Formula & System & Method & Remark & Result \\
\hline
amorphous SiO$_2$ surface bearing 4.1 OH groups per nm² & reaction O-H* + WCl5 → O-WCl4* + HCl at a full inhibitor layer of bis(dimethylamino)dimethylsilane (bound by SiMe2(NMe2)2 + H* → SiC4H12N* + C2H7N; 2.1 per nm²), in-plane cell area 1.45 nm² & r2SCAN+rVV10 & an unconfirmed saddle; one patch of a glass that a learned potential made; the slab has a lower form & length of the reacting H–Cl bond in the transition-state structure 1.30 Å; length of the reacting W–O bond in the transition-state structure 1.87 Å; shortest reacting O–H distance at the TS (of 3) 0.96 Å; d(O–H)_TS, longest of 3 reacting pairs 3.55 Å; length of the reacting W–Cl bond in the transition-state structure 2.65 Å \\
amorphous Al$_2$O$_3$ surface bearing 7.2 OH groups per nm² & reaction O-H* + MoO2Cl2 → O-MoO2Cl* + HCl at a full inhibitor layer of iodoethane (bound by EtI + H* → C2H5* + HI; 4.5 per nm²), less one molecule per cell,, in-plane cell area 1.11 nm² & r2SCAN+rVV10 & one patch of a glass that a learned potential made; the slab has a lower form & length of the reacting H–Cl bond in the transition-state structure 1.54 Å; length of the reacting Mo–O bond in the transition-state structure 2.25 Å; length of the reacting O–H bond in the transition-state structure 1.23 Å; length of the reacting Mo–Cl bond in the transition-state structure 3.03 Å \\